Formula & Symmetry & Case & Theory & Remark & Result \\
\hline
cubic ZnBe3Te4 (zinc beryllium telluride) & P-43m, #215 & - & r2SCAN+rVV10 & - & net magnetic moment μ 0.00 Bohr magnetons per atom \\
CuBe2GaSe4 & I-42m & - & r2SCAN & - & mean atomic volume 19.4 A^3/atom \\
triclinic Ga2BaSiS6 & P1, #1 & - & G0W0@r2SCAN & - & calculated smallest vertical QP gap minus fundamental QP gap (G₀W₀ without e–h interaction) 0.13 eV \\
Gd3NbO7 & Cmcm & - & r2SCAN & the magnetic order is undecided & maximum local magnetic moment 6.88 μB; μ_0M_s 0.55 T; energy of the lowest non-ferromagnetic order relative to the ferromagnetic state -2 meV per magnetic atom \\
tetragonal ZrMoN2 (zirconium molybdenum nitride) & P4/mmm, #123 & - & r2SCAN & - & net magnetic moment μ 0.00 Bohr magnetons per atom \\
monoclinic sulphur hexafluoride & - & (021) surface plane & r2SCAN+rVV10 & - & γ_surf 0.12 J/m2 \\
cubic Y3In5O12 (yttrium indium oxide) & Ia-3d, #230 & (211) surface plane & r2SCAN & may be polar & γ_surf 1.36 J/m2 \\
tetragonal Cs3TlF6 (cesium thallium fluoride) & I4/mmm, #139 & - & HSE06 & - & calculated smallest direct band-gap energy E_g,dir 5.92 eV \\
PbSb2O6-type calcium metaantimonate & - & - & G0W0@r2SCAN & - & lowest direct r2SCAN+G0W0 bandgap 5.92 eV; G₀W₀/r²SCAN gap difference E_g(direct) − E_g(fundamental) 0.33 eV \\
tetragonal Fe-Co compound Fe4Co & I4/mmm, #139 & - & PBEsol+DMFT at 600 K with a fixed double counting, paramagnetic & - & DMFT bandgap E_g in the PM phase 0.0 eV; largest single-axis instantaneous local moment from dynamical mean-field theory 2.53 μB; largest persistent on-site moment along one axis in the paramagnetic DMFT solution 2.15 μB \\
orthorhombic Na2CdCl4 (sodium cadmium chloride) & Pbam, #55 & - & HSE06 & - & calculated smallest direct band-gap energy E_g,dir 5.18 eV; calculated E_gap with SO coupling 5.14 eV \\
orthorhombic Zn(OH)2 (zinc(II) hydroxide) & P212121, #19 & (013) surface plane & r2SCAN+rVV10 & - & γ_surf 0.83 J/m2 \\